At the G0W0+BSE level, C10H12N2 (#14) (at 2 gigapascals) shows a refractive index at 589 nm including excitonic effects of 1.831.